Formula	Symmetry	System	Theory	Remark	Result	observed
TiV3	P4/nmm	(001) surface, 12.5 Å film	r²SCAN	-	work function φ 3.40 eV	-
Ga5In3Se4S4	P1	neutral selenium vacancy (VSe) (site 1 of 4), 32-atom cell, from the pure elements	HSE06+D3(BJ)	doubtful: it includes the strain energy of another functional's geometry	formation energy 2.52 eV	-
alpha-gallium oxide	R-3c	-	r²SCAN	-	ΔEf -2.10 eV/atom	Ga2O3 (C2/m): formation enthalpy = -1080 kJ/mol (298 K)
WV2Si2	-	film with its surfaces parallel to the (100) planes, about 10 Å thick (on the ordered crystal's own axes), with Nb for the outermost V	PBEsol	-	density of states N(E) averaged over approximately EF ± 0.2 eV 0.707 states/eV per atom	-